Simulation summary

We ran r²SCAN+rVV10 on a surface Y atom (bonded to 5 O, and to F of the adsorbate; 0.9 Å below the adsorbate-free surface's top heavy atom; one of 2 alike) beside reacted MoF6 (split into F5Mo (on O and Y) and F (on Y)) on bare (111) surface of cubic bixbyite Y2O3 (at a coverage of 0.52/nm²) (remark: other products may be lower) and found that its minimum Y–O bond length is 2.19 Å, its largest bonded Y–O distance is 2.35 Å and its length of the Y-F bond to the adsorbed species is 2.40 Å.